{"formula": "orthorhombic LuTeBr", "sg": "No. 59", "xc": "DFT-HSE06", "E_form [eV atom⁻¹]": -1.76}
{"formula": "tetragonal Zr3SeS", "sg": "No. 129", "xc": "r2SCAN+D4", "E_form [eV atom⁻¹]": -1.33}
{"formula": "orthorhombic Al3AsS3", "sg": "No. 36", "xc": "r2SCAN+rVV10", "calculated energy band gap [eV]": 2.79}
{"formula": "rhombohedral BaTh2C2N6", "sg": "No. 166", "xc": "DFT-r2SCAN", "total magnetic moment per atom [μB/atom]": 0.00}